DFT results

[DFT-PBEsol] low-cristobalite SiO2(101) (single-silanol coverage: 4.9 nm⁻²), band of the antisymmetric C-H stretch of CH3 bonded to N (the lower in wavenumber of 2 such; 2 modes per cell) at the reacting site before the step O-Hf(C5H5)(NMe2)(OH)* + H2O → O-Hf(C5H5)(OH)2* + HNMe2 (earlier: HfCp(NMe2)3 binds at O-H and loses NMe2 as HNMe2, then H2O replaces the grafted group's NMe2 with OH, releasing HNMe2), 1.6 nm² per periodic cell (remark: not checked against measurements; rough, from few k-points): absolute IR intensity A per cell (E ∥ surface, both directions summed) = 48 km/mol
[rev-vdW-DF2] clean Ru(0001), band of the antisymmetric C-H stretch of CH3 bonded to N (10 modes per cell) at the reacting site after the step Ti(NMe2)4 → Ti(NMe2)3* + NMe2*, 1.0 nm² per periodic cell (remark: not checked against measurements; the product may have lower forms): infrared band strength per cell for out-of-plane polarisation = 80 km/mol
[rev-vdW-DF2] InGaZnO4 (amorphous, surface OH: 6.9 nm⁻²), band of the bend of OH bonded to Ga and Hf (the lower in wavenumber of 2 such; one mode per cell) at the reacting site after the step O-HfCl3* + H2O → O-HfCl2(OH)* + HCl (earlier: HfCl4 binds at O-H and loses Cl as HCl), 1.2 nm² per periodic cell (remark: not checked against measurements; one small patch, and a learned potential made the glass; other bonds also changed, which the equation doesn't show; the product may have lower forms): infrared band strength per cell for out-of-plane polarisation = 0.5 km/mol
[DFT-PBEsol] β-Si3N4(0001) covered with NH2 (6.0 nm⁻²) and NH (6.0 nm⁻²), band of the rock of NH2 bonded to Si (the lower in wavenumber of 2 such; 2 modes per cell) at the reacting site after the step N-H* + MoF6 → N-MoF5* + HF, 1.5 nm² per periodic cell (remark: not checked against measurements; other bonds also changed, which the equation doesn't show; the product may have lower forms; rough, from few k-points): absolute IR intensity A per cell (E ∥ surface, both directions summed) = 410 km/mol